Simulation summary

Ag7AuGe2Sb (space group Cm, monoclinic) | HSE06 hybrid DFT | theoretical E_gap: 0.0 eV